First-principles data

* Ba3Sc2S6 (I4/mmm): DFT (PBE) frequency of the lowest Γ-point optical mode (negative values denote imaginary frequencies) 43.88 1/cm
* NbVGa6 (C2/m, no. 12): DFT (LDA) average volume per atom 14.5 Å3/atom
* K2Se (Fm-3m, no. 225), lattice fixed to that of K2Te: DFT (r2SCAN) electron effective mass 0.35 m₀
* La3FePbO8 (Cmcm, no. 63): DFT (r2SCAN) calculated band gap on the k-point mesh, which may exceed the true gap (0 if below 0.1 eV) 0.57 eV
* Ta2W3 (Fmmm, no. 69), uniaxial strain ε = -2% along [100]: PET-OMat-S (machine-learned potential) average volume per atom 16.8 Å3/atom
* ordered Hf0.5Zr0.5O2 (I-4m2, no. 119): SevenNet-l3i5 (machine-learned potential) average volume per atom 14.5 Å3/atom
* ZrSiO4 (C2, no. 5), pressurized to 4 GPa: DFT (PBEsol) electron effective mass 1.61 m₀
* Hf3MoN4 (Pmn21), +2.4% uniaxial strain along [001]: DFT (LDA) density of states within about 0.4 eV of the Fermi energy 0.394 states/eV per atom, strain energy 8.874 meV per atom, uniaxial stress σ (positive in tension) 10.68 GPa